DFT results

Formula & Symmetry & System & Method & Remark & Result \\
\hline
BaSnS2 & - & (010) film, about 12 Å thick, with Sr for the outermost Ba & HSE06@PBE & - & electron affinity (EA) 2.03 eV \\
ordered WGe$_{0.5}$Si$_{1.5}$(010) & Cmmm, #65 & t$_{film}$ = 11.9 Å & DFT (PBEsol) & - & work function 4.46 eV \\
calcium copper fluoride CaCuF$_4$ & I4/mcm, #140 & neutral Ca vacancy (VCa), 24-atom supercell & revPBE+D3 & - & net spin magnetisation per cell 2 Bohr magnetons; maximum local spin moment 0.347 Bohr magnetons \\
copper tin oxide CuSnO$_2$ & P4mm, #99 & - & RPBE+D3 & - & mean density of states in a window of roughly ±0.2 eV centred on E$_F$ 0.389 states/eV per atom; avg. Fermi velocity v$_F$ 3.511 10⁵ m/s \\
HfSSe & P-6m2, #187 & As on the Se site (AsSe), 1/8 substitution & r2SCAN+rVV10 & doubtful & mean density of states in a window of roughly ±0.4 eV centred on E$_F$ 0.235 states/eV per atom \\
tantalum tungsten molybdenum nitride TaWMoN$_3$ & P3m1, #156 & neutral Mo-on-W antisite (MoW), 24-atom supercell & DFT (PBEsol) & - & mean outward relaxation of the nearest neighbours around the defect 0.018 angstrom; maximum change in position of a host atom 0.020 angstrom \\
intermetallic MgIrAl$_2$ & Fm-3m, #225 & - & DFT (PBE) & - & lattice constant a 6.209 angstrom \\
fluorite-type CoSi$_2$(111) & Fm-3m, #225 & t$_{film}$ = 6.1 Å & DFT (PBEsol) & - & surface energy σ 1.65 J m-2 \\
ordered Mg$_{0.25}$Cd$_{0.25}$Zn$_{0.5}$S & Cm, #8 & - & r2SCAN meta-GGA & - & volume per atom 21.7 Å³ per atom \\
ordered ZrS$_{1.5}$Se$_{0.5}$ & P3m1, #156 & - & DFT-LDA & doubtful & mean density of states in a window of roughly ±0.4 eV centred on E$_F$ 0.302 states/eV per atom \\
ordered ZrTa$_{0.5}$Nb$_{0.5}$N$_2$ & Pmm2, #25 & Sc on the Zr site (ScZr) (site 1 of 2), Sc doping level: 12.5% & DFT-LDA & - & mean density of states in a window of roughly ±0.4 eV centred on E$_F$ 0.348 states/eV per atom \\
Pb$_6$S$_5$Se & P2/m, #10 & - & WC & - & calculated bandgap 0.33 eV \\